Simulation summary

At the CHGNet 0.3.0 (machine-learned potential) level, M'-YTaO4 in P2/c (-0.5% biaxial strain in the (010) plane) shows an energy relative to the unstrained cell of 0.440 meV/atom and a mean in-plane stress, positive in tension of -1.250 GPa.
At the MACE-MPA-0 (machine-learned potential) level, MoPAs in Cmc2₁, no. 36 (biaxially strained by -2.25% in the (001) plane) shows an energy relative to the unstrained cell of 13.96 meV/atom and a mean in-plane stress, positive in tension of -6.727 GPa.
At the r2SCAN+D3(BJ) level, LuScTe₂BrCl in Pmm2, no. 25 (biaxially strained by -1.5% in the (001) plane) shows an energy relative to the unstrained cell of 4.632 meV/atom and a mean in-plane stress, positive in tension of -1.643 GPa.
According to PET-MAD-S 1.6 (machine-learned potential), WPdPt in Cmcm, no. 63 (biaxially strained by +3.6% in the (100) plane) has an energy relative to the unstrained cell of 58.02 meV/atom and a mean in-plane stress, positive in tension of 16.12 GPa.
At the r2SCAN meta-GGA level, In₅SnSb₃Te in P1, no. 1 (-1.2% strain applied along the [010] axis) shows an energy relative to the unstrained cell of 0.769 meV/atom and a uniaxial stress, positive in tension of -0.598 GPa.
At the vdW-DF-cx level, cubic AlN in F4̄3m, no. 216 (+3.38% [110]/[001] shear strain) shows an energy relative to the unstrained cell of 6.761 meV/atom and a shear stress of 6.034 GPa.
At the DFT (PBEsol) level, Ga₃AlPAs₃ in P3m1, no. 156 (biaxially strained by +2% in the (0001) plane) shows an energy relative to the unstrained cell of 9.034 meV/atom and a mean in-plane stress, positive in tension of 3.172 GPa.
At the LAK level, zinc-blende AlAs in F-43m (+3% uniaxial strain along [110], other dimensions held) shows an energy relative to the unstrained cell of 9.165 meV/atom and a uniaxial stress, positive in tension of 4.064 GPa.
According to DFT (PBEsol), CdCN2 in R-3m (+3% shear strain between [0001] and [11-20]) has an energy relative to the unstrained cell of 0.435 meV/atom and a shear stress of 0.360 GPa.
According to MACE-MPA-0 (machine-learned potential), CsRbAl₂S₄ in C2, no. 5 (-3% axial strain along [010] at fixed cross-section) has an energy relative to the unstrained cell of 1.792 meV/atom and a uniaxial stress, positive in tension of -0.640 GPa.
According to PET-OMat-S (machine-learned potential), Sc₂SiGeO₇ in Cm, no. 8 (biaxially strained by -0.75% in the (001) plane) has an energy relative to the unstrained cell of 0.802 meV/atom and a mean in-plane stress, positive in tension of -1.374 GPa.
According to PET-OMAD-S (machine-learned potential), BeMgCd2Te4 in P-42m (+1.6% biaxial strain in the (001) plane) has an energy relative to the unstrained cell of 2.113 meV/atom and a mean in-plane stress, positive in tension of 0.676 GPa.
At the BEEF-vdW level, PtN₂O₂ in R3̄m, no. 166 (biaxially strained by +4.5% in the (0001) plane) shows an energy relative to the unstrained cell of 36.00 meV/atom and a mean in-plane stress, positive in tension of 8.200 GPa.
At the GFN1-xTB (tight binding) level, SiGe in R-3m (-1.5% biaxial strain in the (0001) plane) shows an energy relative to the unstrained cell of 5.597 meV/atom and a mean in-plane stress, positive in tension of -2.646 GPa.
At the r2SCAN meta-GGA level, scheelite-type SrMoO₄ in I4₁/a, no. 88 (biaxially strained by -0.75% in the (001) plane) shows an energy relative to the unstrained cell of 0.764 meV/atom and a mean in-plane stress, positive in tension of -1.133 GPa.
According to MACE-MPA-0 (machine-learned potential), ZrCoZn in Cmcm (+1.6% uniaxial strain along [001]) has an energy relative to the unstrained cell of 1.769 meV/atom and a uniaxial stress, positive in tension of 2.240 GPa.
According to MACE-MPA-0 (machine-learned potential), MnCo₂Al in Fm3̄m, no. 225 (biaxially strained by -0.8% in the (001) plane) has an energy relative to the unstrained cell of 1.166 meV/atom and a mean in-plane stress, positive in tension of -1.974 GPa.
At the WC level, CdSe in P4₂/mnm, no. 136 (+1.2% [110]/[001] shear strain) shows an energy relative to the unstrained cell of 0.128 meV/atom and a shear stress of 0.110 GPa.
At the rVV10 level, SnCdTe₂ in P3m1, no. 156 (biaxially strained by -1.5% in the (0001) plane) shows an energy relative to the unstrained cell of 2.613 meV/atom and a mean in-plane stress, positive in tension of -0.745 GPa.
At the DFT (PBEsol) level, Ba₄PI₄Br in C2/m, no. 12 (biaxially strained by -0.8% in the (100) plane) shows an energy relative to the unstrained cell of 0.737 meV/atom and a mean in-plane stress, positive in tension of -0.344 GPa.
At the DFT-LDA level, 1T-PtS2 in P-3m1 (+3.38% shear strain between [1-100] and [0001]) (remark: doubtful: it relaxed to a cell whose proportions differ from the given one's by over 8%) shows an energy relative to the unstrained cell of 3.185 meV/atom and a shear stress of 1.777 GPa.
According to PET-OMAD-S (machine-learned potential), Ge₃Se₄O₂ in P1, no. 1 (biaxially strained by -1.2% in the (010) plane) has an energy relative to the unstrained cell of 1.317 meV/atom and a mean in-plane stress, positive in tension of -0.747 GPa.
According to OFR2, ScInZnSe₃ in Cmcm, no. 63 (biaxially strained by +2% in the (010) plane) has an energy relative to the unstrained cell of 5.081 meV/atom and a mean in-plane stress, positive in tension of 1.659 GPa.
At the SevenNet-0+D3(BJ) (machine-learned potential) level, Be2Sn2P3As in C2 (-1.2% biaxial strain in the (001) plane) shows an energy relative to the unstrained cell of 1.774 meV/atom and a mean in-plane stress, positive in tension of -1.179 GPa.
According to r2SCAN meta-GGA, hcp Au (-0.5% strain applied along the [112̄0] axis) (remark: doubtful: the k-mesh, or the interpolation on it, may be too coarse) has an energy relative to the unstrained cell of 0.215 meV/atom and a uniaxial stress, positive in tension of -0.781 GPa.
At the r2SCAN meta-GGA level, K₂Li₂PtO₄ in C2/m, no. 12 (-0.5% strain applied along the [001] axis) shows an energy relative to the unstrained cell of 0.094 meV/atom and a uniaxial stress, positive in tension of -0.500 GPa.
According to DFT (PBEsol), AgAlO₂ in Pna2₁, no. 33 (biaxially strained by -1.2% in the (001) plane) has an energy relative to the unstrained cell of 1.705 meV/atom and a mean in-plane stress, positive in tension of -1.853 GPa.
At the GFN1-xTB (tight binding) level, B3NP2 in Imm2 (+1.5% uniaxial strain along [010]) shows an energy relative to the unstrained cell of 3.030 meV/atom and a uniaxial stress, positive in tension of 6.548 GPa.
At the DFT (PBEsol) level, Ba₂GaNbO₆ in Fm3̄m, no. 225 (biaxially strained by +1.5% in the (111) plane) shows an energy relative to the unstrained cell of 6.178 meV/atom and a mean in-plane stress, positive in tension of 4.991 GPa.
According to DFT (PBEsol), FrCdCl₃ in Pm3̄m, no. 221 (+2.25% [110]/[001] shear strain) has an energy relative to the unstrained cell of 0.639 meV/atom and a shear stress of 0.324 GPa.
At the DFT (PBEsol) level, Ba2TlTaO6 in Fm-3m (+1.6% uniaxial strain along [001]) shows an energy relative to the unstrained cell of 2.003 meV/atom and a uniaxial stress, positive in tension of 2.661 GPa.
According to SevenNet-0+D3(BJ) (machine-learned potential), Sn₄SiGe₃ in Cm, no. 8 (+0.5% strain applied along the [001] axis) has an energy relative to the unstrained cell of 0.084 meV/atom and a uniaxial stress, positive in tension of 0.183 GPa.